DFT results

Y3Pd7Ga4 [C2/m] by r2SCAN -> number of electrons in occupied 4d states per Y atom 1.9, Y 4d-band center vs. EF (occupied states) -2.73 eV, number of electrons in occupied 4d states per Pd atom 9.3, Pd 4d-band center vs. EF (occupied states) -3.43 eV, number of electrons in occupied 4s states per Ga atom 1.2, Ga 4s-band center vs. EF (occupied states) -6.95 eV
monoclinic CsAgMnCl4 [P21/m] by r2SCAN+U+rVV10 -> number of electrons in occupied 3p states per Cl atom 5.7, occupied Cl 3p band center relative to the valence band maximum -2.45 eV
triclinic La4Ru2Ag [P1] by r2SCAN -> number of electrons in occupied 4d states per Ag atom 9.7, Ag 4d-band center vs. EF (occupied states) -5.15 eV
orthorhombic Mg3CrN4 [Pmn21] by r2SCAN -> number of electrons in occupied 3d states per Cr atom 4.2, occupied Cr 3d band center relative to the valence band maximum -3.40 eV, number of electrons in occupied 2p states per N atom 4.5, occupied N 2p band center relative to the valence band maximum -2.14 eV
hexagonal ScAu2Zn3 [P6/mmm] by r2SCAN -> number of electrons in occupied 3d states per Sc atom 2.0, Sc 3d-band center vs. EF (occupied states) -1.97 eV, number of electrons in occupied 5d states per Au atom 9.7, Au 5d-band center vs. EF (occupied states) -5.38 eV, number of electrons in occupied 3d states per Zn atom 10, Zn 3d-band center vs. EF (occupied states) -7.77 eV
monoclinic In4SbS8 [Cm] by r2SCAN+rVV10 -> number of electrons in occupied 5s states per In atom 0.9, In 5s-band center vs. EF (occupied states) -6.30 eV, number of electrons in occupied 5p states per In atom 1.5, number of electrons in occupied 5s states per Sb atom 1.7, Sb 5s-band center vs. EF (occupied states) -9.08 eV, number of electrons in occupied 5p states per Sb atom 2.4
tetragonal BiAsO4 [I41/amd] by r2SCAN -> number of electrons in occupied 4p states per As atom 1.2, occupied As 4p band center relative to the valence band maximum -4.76 eV, number of electrons in occupied 2p states per O atom 5.0, occupied O 2p band center relative to the valence band maximum -2.54 eV
triclinic Ca4CrN4 [P-1] by r2SCAN -> number of electrons in occupied 3d states per Cr atom 4.3, occupied Cr 3d band center relative to the valence band maximum -3.33 eV, number of electrons in occupied 2p states per N atom 4.6, occupied N 2p band center relative to the valence band maximum -3.24 eV